Calculated properties

ordered PbSe0.6Te0.4 in No. 12, at 1.5 GPa
functional: DFT-r2SCAN
calculated band gap: 0.7 eV